Computed values

[PBEsol] Au2Cd2La in I4/mmm, tetragonal: density of states within about 0.2 eV of the Fermi level = 0.513 states/eV per atom, Drude plasma energy (mean over directions) = 5.676 eV, Drude plasma energy (in the basal plane) = 5.927 eV, Drude plasma energy (along c) = 5.138 eV, resistivity times mean free path, ρλ (mean over directions) = 11.73 10⁻¹⁶ Ω m², resistivity times mean free path, ρλ (in the basal plane) = 10.98 10⁻¹⁶ Ω m²
[PBEsol+DMFT] N3Nb2Ta in P4/mmm, tetragonal: largest lasting moment of a d shell in the paramagnet = 0.147 μB, largest instantaneous moment of a d shell = 1.615 μB, mass enhancement of the quasiparticles = 1.073
[HSE06] Ca4ClIN2 in P-6m2, hexagonal, under an applied pressure of 8 GPa: change in volume = -10.36 %
[PBEsol+DMFT] FeTi in Cmmm, orthorhombic: largest lasting moment of a d shell in the paramagnet = 0.392 μB, largest instantaneous moment of a d shell = 1.779 μB, mass enhancement of the quasiparticles = 1.488
[WC] Al4NP2Bi in Pmm2, on the lattice of Ga4NP2Bi: calculated band gap = 0.0 eV
[PBEsol] BIn3P4 in P-4m2, tetragonal: elastic constant C33 = 134.3 GPa, elastic constant C44 = 45.47 GPa, Poisson's ratio (Hill average) = 0.300, Vickers hardness (empirical estimate) = 5.557 GPa, longitudinal speed of sound in a polycrystal = 5.258 km/s, transverse speed of sound in a polycrystal = 2.809 km/s
[HSE06+BSE] MoO5Zn2 in C2, monoclinic, under an applied pressure of 6 GPa: binding energy of the lowest direct exciton = 0.884 eV, energy of the lowest bright exciton = 3.001 eV, refractive index at 589 nm with excitons = 2.421
[r2SCAN] MoTa2W3 in Cmm2: formation energy = 0.0 eV per atom
[PET-OMat-S (machine-learned potential)] N6Ta2TiW3 in P3m1, trigonal: elastic constant C44 = 130.8 GPa, Poisson's ratio (Hill average) = 0.278, longitudinal speed of sound in a polycrystal = 6.322 km/s, transverse speed of sound in a polycrystal = 3.504 km/s, elastic Debye temperature = 530.8 K
[LDA] LaSn2 in P-3m1, trigonal: formation energy = -0.6 eV per atom
[PBEsol] cadmium hafnate (CdHfO3) in R-3, rhombohedral, biaxial ε_∥ = +1.6%, (10-10) plane: volume = 13 Å³ per atom
[LDA] Ca2CuLa in P4mm, tetragonal: volume = 29 Å³ per atom
[r2SCAN+D3(BJ)] monoclinic indium digermanate: mean electronic relative permittivity = 3.573, long-wavelength refractive index (mean over directions) = 1.890
[AM05] Mg2ZnO3 in P4/nmm, +3% uniaxial strain along [100], other dimensions held: calculated smallest direct gap = 2.946 eV
[HSE06+BSE] AgAl2C2Cl8CuO2 in P1, triclinic: binding energy of the lowest direct exciton = 3.070 eV, energy of the lowest bright exciton = 3.625 eV
[MACE-MPA-0 (machine-learned potential)] CdGeRb2S4 in I-4, tetragonal: lowest optical phonon at the zone centre (negative if imaginary) = 38.09 cm⁻¹